First-principles data

According to SOGGA11, Mo3Al8 (C2/m) (remark: doubtful: the average over energy may be far from the value at the Fermi level itself, and can even change the other way) has an average DOS within approximately ±0.4 eV of the Fermi level of 0.186 states/eV per atom.
At the HISS+SOC level, the rhombohedral B4PAs2Sb (11-20) surface (R3m, #160) (film thickness 8.5 Å) shows a calculated bandgap of 1.26 eV.
According to r²SCAN+SOC, the rhombohedral Hf3RhS6 (11-20) surface (R-3, #148) (film thickness 6.1 Å) (remark: doubtful: it includes the strain energy of another functional's geometry) has a surface energy σ of 0.71 J m-2.
At the HSE06 hybrid DFT level, an indium-on-molybdenum substitution in cubic Mo3Pt2N (P4132, #213) (1 out of 12) shows a calculated energy of the lowest unoccupied state relative to the highest occupied state of 0.000 eV.
According to r²SCAN+SOC, a gold-on-hafnium substitution in rock-salt HfN (1 out of 27) has an average DOS within approximately ±0.4 eV of the Fermi level of 0.260 states/eV per atom.
According to HSE06 hybrid DFT, AuCu4Ag2In2 (C2/m) has a calculated bandgap of 0.00 eV.
According to rev-vdW-DF2, the tetragonal La2ZnIn (110) surface (P4/mmm, #123) (film thickness 8.0 Å) (remark: doubtful: it includes the strain energy of another functional's geometry) has a surface energy σ of 0.92 J m-2.
At the HSE06 hybrid DFT level, Pt substituting for Ag in MgY2Ag (Fm-3m) (1 in 8) shows an average DOS within approximately ±0.4 eV of the Fermi level of 0.663 states/eV per atom.
According to PET-OMAD-S+D3(BJ) (machine-learned potential), a sheet of Hf2ZrSe6 (C2/m) (1 layer) has an energy of cleavage of 0.73 J m-2.
According to HSE06 hybrid DFT, the tetragonal Cu3Sn (100) surface (I4/mmm, #139) (film thickness 5.7 Å) (remark: doubtful) has an average DOS within approximately ±0.2 eV of the Fermi level of 0.248 states/eV per atom.
According to r2SCAN meta-GGA, an antimony-on-tellurium substitution in cubic SnTe2 (Pa-3, #205) (1 out of 16) (remark: doubtful: the average over energy may be far from the value at the Fermi level itself, and can even change the other way) has an average DOS within approximately ±0.4 eV of the Fermi level of 0.223 states/eV per atom.
At the HSE06 hybrid DFT level, Au2GeSb (R-3m) shows an average DOS within approximately ±0.2 eV of the Fermi level of 0.365 states/eV per atom and an average Fermi velocity of 11.80 10⁵ m/s.
According to HSEsol, orthorhombic Sr5Ge2Sb (Fmmm, #69) has an average DOS within approximately ±0.4 eV of the Fermi level of 0.253 states/eV per atom.
According to HSE06 hybrid DFT, the (001) surface of KNaRu2O6 (C2/c) (13.7 Å film) (remark: not the ground state; doubtful: the cells may be in different spin or electronic states, so their differences needn't come from the stated change) has a calculated bandgap of 2.17 eV.
At the PET-OMat-S (machine-learned potential) level, a neutral tantalum-site vacancy in hexagonal Ti6TaSiC4 (P-6m2, #187) (pure-element reservoirs, 48-atom supercell) shows an E_form of 2.05 eV.
At the DFT (PBEsol) level, the orthorhombic BeHgZnS3 (100) surface (Imm2, #44) (film thickness 3.7 Å) shows a surface energy σ of 0.33 J m-2.
At the DFT (PBEsol) level, tetragonal La2Ir4ZnGe3 (P-4m2, #115) shows an average DOS within approximately ±0.4 eV of the Fermi level of 0.540 states/eV per atom.
According to HSE06 hybrid DFT, monoclinic Cd2ZnSeTe2 (Cm, #8) has a calculated bandgap of 1.56 eV.
At the PET-OMat-S (machine-learned potential) level, the orthorhombic Ag2In (001) surface (Cmcm, #63) (film thickness 12.0 Å) shows a surface energy σ of 0.50 J m-2.
According to vdW-DF-cx, the (001) surface of Ti3ZnAl (Cmcm) (7.8 Å film) has an electron work function of 3.97 eV.
At the r²SCAN+SOC level, a neutral aluminum-site vacancy (next to 6 Al and 6 Ti) in trigonal Ti5NbAl2C4 (P3m1, #156) (pure-element reservoirs, 48-atom supercell) (remark: doubtful: it includes the strain energy of another functional's geometry) shows an E_form of 3.01 eV.
According to HSE06 hybrid DFT, a gallium-on-silicon substitution in monoclinic ordered ZnSiP0.5As1.5 (C2, #5) (1 out of 12) has a calculated widest band gap in the vicinity of the Fermi level of 1.725 eV and a calculated energy of the lowest unoccupied state relative to the highest occupied state of 0.000 eV.
According to SevenNet-0 (machine-learned potential), a neutral Sc-on-Rh antisite (next to 7 Ga, 6 Rh and 1 Sc) in ScRh6Ga5 (C2/m) (36-atom cell, from the pure elements) has an E_form of 0.01 eV.
At the HSE06 hybrid DFT level, a fluorine-on-nitrogen substitution (site 1 of 2) in anti-bixbyite Mg3N2 (1 out of 16) (remark: doubtful: it includes the strain energy of another functional's geometry) shows a substitution energy E_sub of -1.23 eV.